With DFT (r2SCAN), we obtain for trigonal AgIn (space group P3m1, #156) (ε_[0001] = +1.6%, uniaxial) (remark: doubtful) a density of states within about 0.2 eV of the Fermi energy of 0.309 states/eV per atom.

With revPBE, we obtain for trigonal VNbN2 (space group P3m1, #156) (at 6 GPa) a density of states within about 0.2 eV of the Fermi energy of 0.521 states/eV per atom and a mean Fermi velocity ⟨v_F⟩ of 2.699 10⁵ m/s.

With PBE+D3(BJ), we obtain for trigonal LiTi3Se6 (space group P-3m1, #164) ((0001) biaxial strain, ε_∥ = +2.4%, ε_⊥ = 0) a density of states within about 0.2 eV of the Fermi energy of 0.479 states/eV per atom, a ΔE vs. the undeformed cell of 10.37 meV per atom and a mean biaxial stress (tension positive) of 3.398 GPa.

Calculations on YPtMg (space group P-62m) with WC yield a density of states within about 0.2 eV of the Fermi energy of 0.761 states/eV per atom.